First-principles data

## strontium titanium molybdenum oxide Sr2TiMoO6 (space group C2/m)
r2SCAN+U shifted to the HSE06 gap results
long-wavelength refractive index: 2.46
high-frequency dielectric constant: 6.03
refractive index n (λ = 589 nm): 2.71
double refraction at long wavelengths: 0.048
birefringence Δn at 589 nm: 0.248
direct absorption onset at α = 1 μm⁻¹: 1.02 eV

## Sr2YAu4Ga3 (space group P-4m2)
DFT-r2SCAN results
calculated band-gap energy (incl. SOC): 0.00 eV